Calculated properties

Crystal  Symmetry  Case  measured  Functional  Remark  Work function Φ [eV]
C54 TiGe2  Fddd  (100) surface, 5.0 Å film  -  DFT (r2SCAN)  -  4.00
CuCoSi2  -  (010) slab, ca. 11 Å thick, in the ordered crystal's own setting, outermost Cu sites occupied by Li  -  DFT-PBE  -  2.52
Al4ZnNi(100) surface  I422  6.0 Å thick film  -  DFT-PBEsol  -  4.39
face-centered tetragonal indium metal(001) surface  -  9.1 Å thick film  In (tetragonal, I4/mmm): work function = 4.12 eV  DFT-PBE  -  3.85
CuCrS2  R3m  (11-20) surface, 3.5 Å film  -  DFT-PBEsol  -  4.82
TaW2Mo  Cmm2  (010) surface, 11.3 Å film  -  DFT (LDA)  -  4.99
Nb2CS2  -  two-dimensional (2D) nanosheet  -  DFT-PBE  -  5.51
B2 ruthenium monoaluminide(110) surface  -  4.2 Å thick film  -  DFT (r2SCAN)  -  4.74
Al2CuNi(110) surface  P4/mmm  4.1 Å thick film  -  revPBE  -  4.58
HfC  -  (110) film, about 14 Å thick, with Zr for the outermost Hf  -  DFT-PBE  -  3.39
hcp cadmium metal(10-10) surface  P6_3/mmc  12.7 Å thick film  Cd (hcp (A3), P63/mmc): work function = 3.92 eV (thermionic)  PBE+D3  -  3.85
TiMg  Pm-3m  (110) surface, 11.8 Å film  -  DFT (r2SCAN)  -  4.10
ditantalum carbide (Ta2C)  -  (10-10) slab, film thickness ~8 Å  -  DFT-PBEsol  -  3.76
NiZrSi2(100) surface  Pmn2_1  7.7 Å thick film  -  DFT-PBE  -  3.82
diberyllium boride (Be2B)  -  (111) slab, about 11 Å thick, with manganese in place of the outermost beryllium  -  DFT (r2SCAN)  -  3.59
CuAl2  -  (110) slab, about 8 Å thick, with indium in place of the outermost aluminum  -  DFT-PBE  -  4.17
LaSbTe(100) surface  P4/nmm  6.6 Å thick film  -  DFT-PBE  -  4.26
SnCuO2(100) surface  P4/nmm  3.8 Å thick film  -  DFT-PBE  -  4.41
NiCoFe(010) surface  Imm2  3.5 Å thick film  -  DFT-PBEsol  -  4.77
CdAgLi2(110) surface  F-43m  4.6 Å thick film  -  DFT-PBE  -  3.48
hcp copper(0001) surface  -  4.2 Å thick film  Cu (phase not stated): work function = 4.59 eV (one particular crystal face)  DFT (LDA)  -  5.30
Ni2SrGe2(101) surface  I4/mmm  11.5 Å thick film  -  DFT-PBEsol  -  4.41
CrSi2-type niobium digermanide(0001) surface  -  11.4 Å thick film  -  PBE+rVV10L  -  4.32
gamma titanium monoaluminide(110) surface  -  16.0 Å thick film  -  DFT-PBE  -  4.04
B20 BeAu(001) surface  -  4.7 Å thick film  -  DFT-PBEsol  -  4.86
D0a AlCu3(001) surface  -  9.0 Å thick film  -  DFT (r2SCAN)  -  4.58
WC-type NbN  P-6m2  (11-20) surface, 5.9 Å film  NbN (phase not stated): work function = 3.92 eV  r2SCAN+SOC  -  4.07
AgCo(11-20) surface  R-3m  8.1 Å thick film  -  WC  -  3.93
VCrP2(010) surface  Imm2  7.9 Å thick film  -  DFT (LDA)  doubtful  4.96
WGeSi(100) surface  C2/m  4.0 Å thick film  -  DFT-PBEsol  -  4.51
BiPdHf(110) surface  I4mm  9.6 Å thick film  -  DFT-PBE  -  3.95
cubic boron monoarsenide(110) surface  F-43m  5.1 Å thick film  -  DFT (r2SCAN)  -  5.70